HISS gives the S_O defect near the amorphous HfO2/1L WS2 interface (6.0 Å into the amorphous HfO2 from interface 1, at a site bonded to 3 Hf) (remark: one site in one model; a metastable level in HSE06; the same calculation in HSE06 missed its lab check) a transition level above valence band of monolayer WS2 (+2/+1) of 1.32 eV and a transition level above valence band of monolayer WS2 (+1/0) of 0.07 eV.